DFT results

Within r2SCAN meta-GGA, Au substituting for Hg in Cs2HgSnTe4 (I-42m, no. 121) (1 out of 4) is found to have a substitutional energy of 1.1 eV.